| formula | space group | system | functional | result |
|---|---|---|---|---|
| HfNbN | Cmmm | - | HISS | calculated bandgap 0.0 eV |
| Ba2AgN | R3m | - | DFT (r2SCAN) | CBM effective mass 0.27 m_e |
| LaSeF (lanthanum fluoride selenide) | P6_3/mmc | - | PET-MAD-S 1.6 (machine-learned potential) | mean atomic volume 21 A^3/atom |
| CaMgNi4 | F-43m | - | RPA@r²SCAN | formation energy from the elements -0.2 eV per atom |
| Ca2MgS3 | P-3m1 | - | SevenNet-0 (machine-learned potential) | mean atomic volume 21 A^3/atom |
| ordered Rb0.5Na0.5Br | P4/nmm | - | BEEF-vdW | mean atomic volume 39 A^3/atom |
| Cd5Ag | P-6m2 | - | DFT (PBEsol) | mean atomic volume 20 A^3/atom |
| ZrZnAl2 | P4/mmm | fixed ZrAuAl2 cell | MS-PBEl | calculated bandgap 0.0 eV |